{"compound": "a free-standing (101) film of 6 cation layers cut from anatase (I41/amd) TiO2", "system": "2×1 cell, bare, doped with 1 La for Ti and 1 F for O per 39 Å² cell, dopants in the outermost cation layer", "method": "r2SCAN+rVV10", "remark": "not checked against measurements", "mean effective coordination number of La": 4.8, "mean bond length of La [Å]": 2.289, "mean Bader charge of La [e]": 2.21, "mean number of cations bound to F": 2, "mean bond length of F [Å]": 2.200, "mean Bader charge of F [e]": -0.79}
{"compound": "vacuum-separated HfO2 (-111) slab containing 6 cation layers and constructed from the monoclinic structure (space group P21/c)", "system": "2 × H2O on each surface, 2 La replacing Hf with 1 O vacancy per 44 Å², dopants in cation layer 1", "method": "r2SCAN+rVV10", "remark": "not checked against measurements; includes a lasting rearrangement of the host", "mean effective coordination number of La": 5.8, "mean bond length of La [Å]": 2.391, "mean Bader charge of La [e]": 2.16, "shortest distance from La to La [Å]": 3.64, "shortest distance from La to O vacancy [Å]": 3.47, "mean change in the bond vectors far from the dopants [Å]": 0.01}
{"compound": "vacuum-separated ZrO2 (-111) slab containing 6 cation layers and constructed from the monoclinic structure (space group P21/c)", "system": "with 2 H2O taken up on each face, doped with 1 La for Zr and 1 interstitial H per 44 Å² cell, dopants in the second cation layer", "method": "r2SCAN+rVV10", "remark": "not checked against measurements", "mean effective coordination number of La": 6.8, "mean bond length of La [Å]": 2.357, "mean Bader charge of La [e]": 2.16, "shortest distance from La to H [Å]": 3.24, "mean change in the bond vectors far from the dopants [Å]": 0.01}